DFT results

Q: What does TASK on r2SCAN geometries give for bulk SiGe (F-43m) in which 3.12% of the silicon sites are occupied by thallium (impurity density 7.3×10²⁰ cm⁻³) (ordered alloy supercell, periodic charge-neutral doping, pristine r2SCAN lattice constants, SOC not included) (remark: not checked against measurements)?
A: The doping-induced valence band edge shift (aligned at the host cores) is 0.223 eV, the unfolded spectral weight of the valence band maximum is 84 %, the thallium character of the valence band edge is 6.5 %, the EC(doped) − EC(undoped) with the host cores aligned is 0.053 eV, the Bloch character retained by the conduction band edge is 97 % and the Tl contribution to the conduction band minimum is 1.1 %.

Q: What does LAK on r2SCAN geometries give for InGaZnO4:Ti (R3m) at a doping concentration of 7.7×10²⁰ cm⁻³ (6.25% of In replaced) (crystal with separate Ga and Zn layers, neutral dopants in a periodic supercell, undoped r2SCAN lattice parameters, without SOC) (remark: not checked against measurements; dopant states pin the Fermi level, so the carrier count is an estimate)?
A: The doping-induced valence band edge shift (aligned at the host cores) is 0.011 eV, the unfolded spectral weight of the valence band maximum is 99 %, the titanium character of the valence band edge is 0.0 %, the EC(doped) − EC(undoped) with the host cores aligned is 0.030 eV, the Bloch character retained by the conduction band edge is 98 % and the Ti contribution to the conduction band minimum is 0.9 %.

Task: estimate the HSE06 on r2SCAN geometries result for In2O3 (Ia-3) at a substitutional F doping level of 1.9×10²¹/cm³ (4.17% of O positions) (regularly spaced neutral dopants, constrained to the pristine r2SCAN cell, no SO coupling) (remark: not checked against measurements).
Answer: doping-induced valence band edge shift (aligned at the host cores) -0.050 eV, unfolded spectral weight of the valence band maximum 96 %, fluorine character of the valence band edge 0.1 %, EC(doped) − EC(undoped) with the host cores aligned -0.293 eV, Bloch character retained by the conduction band edge 99 % and F contribution to the conduction band minimum 0.7 %

Q: What does LAK on r2SCAN geometries give for monoclinic β-Ga2O3 (C2/m) with 2.5% of the Ga atoms replaced by Al (9.5×10²⁰ cm⁻³) (periodically repeated neutral dopants, site with 6 O neighbors and point symmetry m, r2SCAN lattice constants of the pristine host, no SOC) (remark: not checked against measurements; another form is close in energy, and other methods may prefer it)?
A: The doping-induced valence band edge shift (aligned at the host cores) is 0.012 eV, the unfolded spectral weight of the valence band maximum is 99 %, the aluminum character of the valence band edge is 0.0 %, the EC(doped) − EC(undoped) with the host cores aligned is 0.024 eV, the Bloch character retained by the conduction band edge is 100 % and the Al contribution to the conduction band minimum is 0.6 %.

Task: estimate the HSE06 on r2SCAN geometries result for InAs (F-43m) at 6.25% Mg occupancy of the In site (1.1×10²¹ Mg atoms per cm³) (neutral dopants in a periodic supercell, lattice constants fixed at the undoped r2SCAN+rVV10 values, without SOC) (remark: not checked against measurements).
Answer: doping-induced valence band edge shift (aligned at the host cores) 0.064 eV, unfolded spectral weight of the valence band maximum 99 %, magnesium character of the valence band edge 0.5 %, EC(doped) − EC(undoped) with the host cores aligned 0.189 eV, Bloch character retained by the conduction band edge 97 % and Mg contribution to the conduction band minimum 1.1 %

Task: estimate the LAK on r2SCAN geometries result for bulk SiGe (F-43m) in which 3.7% of the silicon sites are occupied by indium (impurity density 8.7×10²⁰ cm⁻³) (ordered alloy supercell, periodic charge-neutral doping, pristine r2SCAN lattice constants, SOC not included) (remark: not checked against measurements).
Answer: doping-induced valence band edge shift (aligned at the host cores) 0.280 eV, unfolded spectral weight of the valence band maximum 76 %, indium character of the valence band edge 9.7 %, EC(doped) − EC(undoped) with the host cores aligned 0.055 eV, Bloch character retained by the conduction band edge 97 % and In contribution to the conduction band minimum 1.4 %

Task: estimate the r²SCAN result for ZnO:Nb (P6₃mc) with [Nb] = 8.8×10²⁰ cm⁻³ (2.08% of Zn sites) (periodic array of neutral dopants, at the undoped r2SCAN lattice, site symmetry m, no spin-orbit coupling) (remark: not checked against measurements; another form is close in energy, and other methods may prefer it).
Answer: doping-induced valence band edge shift (aligned at the host cores) -0.013 eV, unfolded spectral weight of the valence band maximum 86 %, niobium character of the valence band edge 0.1 %, Ev(minority spin) − Ev(majority spin) 0.001 eV, EC(doped) − EC(undoped) with the host cores aligned -0.038 eV and Bloch character retained by the conduction band edge 98 %

Q: What does r²SCAN give for heavily doped Si (Fd-3m) with In substituting for 0.463% of the host atoms (2.3×10²⁰ cm⁻³) (regularly spaced neutral dopants, constrained to the pristine r2SCAN cell, no SO coupling) (remark: not checked against measurements)?
A: The doping-induced valence band edge shift (aligned at the host cores) is 0.083 eV, the unfolded spectral weight of the valence band maximum is 85 %, the indium character of the valence band edge is 4.8 %, the EC(doped) − EC(undoped) with the host cores aligned is 0.016 eV, the Bloch character retained by the conduction band edge is 99 % and the In contribution to the conduction band minimum is 0.5 %.